Computed values

[DFT-r2SCAN] ZnAu₄Cu₄ (I4/mmm, #139): 3d orbital population per Cu atom (occupied states) = 9.8, occupied Cu 3d band center relative to the Fermi level = -2.72 eV, 5d orbital population per Au atom (occupied states) = 9.8, occupied Au 5d band center relative to the Fermi level = -4.91 eV, 3d orbital population per Zn atom (occupied states) = 10, occupied Zn 3d band center relative to the Fermi level = -7.77 eV
[DFT-r2SCAN] RhNiCoTa (Pmmm, #47): 4d orbital population per Rh atom (occupied states) = 8.3, occupied Rh 4d band center relative to the Fermi level = -3.62 eV
[r2SCAN+rVV10] Ba₆Te₃SeI₂ (C2/m, #12): 4p orbital population per Se atom (occupied states) = 5.4, occupied Se 4p band center relative to the Fermi level = -3.73 eV, 5p orbital population per I atom (occupied states) = 5.7, occupied I 5p band center relative to the Fermi level = -5.65 eV
[DFT-r2SCAN] ZnPdNiZr (F4̄3m, #216): 4d orbital population per Zr atom (occupied states) = 3.2, occupied Zr 4d band center relative to the Fermi level = -2.74 eV, 3d orbital population per Ni atom (occupied states) = 8.9, occupied Ni 3d band center relative to the Fermi level = -1.88 eV, 4d orbital population per Pd atom (occupied states) = 9.3, occupied Pd 4d band center relative to the Fermi level = -3.89 eV
[DFT-r2SCAN] ZnPdIrMg (Pmmm, #47): 5d orbital population per Ir atom (occupied states) = 8.6, occupied Ir 5d band center relative to the Fermi level = -2.08 eV, 4d orbital population per Pd atom (occupied states) = 9.6, occupied Pd 4d band center relative to the Fermi level = -3.03 eV, 3d orbital population per Zn atom (occupied states) = 10, occupied Zn 3d band center relative to the Fermi level = -6.85 eV
[DFT-r2SCAN] PtSn6Sb (C2/m): 5s orbital population per Sb atom (occupied states) = 1.6, occupied Sb 5s band center relative to the Fermi level = -9.67 eV, 5p orbital population per Sb atom (occupied states) = 3.3, occupied Sb 5p band center relative to the Fermi level = -3.42 eV
[DFT-r2SCAN] In₂Pd₄Sc₃ (P3̄m1, #164): 3d orbital population per Sc atom (occupied states) = 1.8, occupied Sc 3d band center relative to the Fermi level = -2.20 eV, 4d orbital population per Pd atom (occupied states) = 9.3, occupied Pd 4d band center relative to the Fermi level = -3.42 eV, 5s orbital population per In atom (occupied states) = 1.2, occupied In 5s band center relative to the Fermi level = -6.18 eV
[DFT-r2SCAN] Ti3MoAs4 (P-3m1): 4p orbital population per As atom (occupied states) = 3.8, occupied As 4p band center relative to the Fermi level = -3.82 eV